crystal & space group & system & functional & isomer shift against Ir metal (Ir) [mm/s] \\
\hline
VCrNiIr & Pmmm, #47 & Ir-193 Moessbauer spectrometry & r²SCAN & 1.73 \\
IrB & P4/nmm, #129 & Ir-193 Moessbauer spectrometry & r²SCAN & 0.23 \\